| Formula | System | Theory | Remark | Binding energy (positive if bound) relative to interstitial F 4.2 Å into the amorphous SiO2 (Fermi level at the VBM of Si) [eV] | Binding energy (positive if bound) relative to interstitial F 4.2 Å into the amorphous SiO2 (Fermi level at mid-gap of Si) [eV] | Binding energy (positive if bound) relative to interstitial F 4.2 Å into the amorphous SiO2 (Fermi level at the CBM of Si) [eV] |
|---|---|---|---|---|---|---|
| a Si dangling bond (backed by three O) with added F near the interface of SiO2 on Si(111) | 4.8 Å into the amorphous SiO2 from interface 2 | r2SCAN | one site in one model; the site was built around H, so may be tight; a lower structure may be missing; not checked against measurements | 4.53 | 4.15 | 3.77 |